First-principles data

Cs2TiF6 in P-3m1; DFT-HSE06; high-frequency dielectric constant ε_∞ 2.29; refractive index (RI) 1.51; birefringence δ 0.027; reflectivity below the band gap 0.042; α_e 11.9 Å³ per formula unit
AlTiO3 in P1; r2SCAN+U and HSE06; high-frequency dielectric constant ε_∞ 4.49; ionic dielectric constant 9.43; refractive index (RI) 2.12; birefringence δ 0.343; reflectivity below the band gap 0.129; α_e 6.19 Å³ per formula unit
MnTiO3 in R3c; DFT-HSE06; high-frequency dielectric constant ε_∞ 5.19; refractive index (RI) 2.28; birefringence δ 0.151; reflectivity below the band gap 0.152; α_e 7.49 Å³ per formula unit [experiment: MnTiO3 (pyrophanite): refractive index = 2.48 (at 589 nm, anisotropic crystal); MnTiO3 (pyrophanite, R-3): size of the birefringence = 0.27 (at 589 nm)]
CaBiGaO5 in C2/c; DFT-r2SCAN (remark: has imaginary modes); high-frequency dielectric constant ε_∞ 4.26; refractive index (RI) 2.06; birefringence δ 0.062; reflectivity below the band gap 0.121; α_e 13.6 Å³ per formula unit; highest polar longitudinal optical phonon frequency 734 cm-1